DFT results

Q: What does WC give for the Sb_{Te} defect (site 1 of 4) in Ge4STe3 (space group Cm) (1 of 12 replaced) (remark: doubtful: it includes the strain energy of another functional's geometry)?
A: The energy of substitution is 0.71 eV.

Q: What does r2SCAN give for the Sc_{Ti} defect in YTi2Co3 (space group P4/mmm) (1 of 8 replaced) (remark: doubtful: the cells may be in different spin or electronic states, so their differences needn't come from the stated change)?
A: The energy of substitution is -2.15 eV.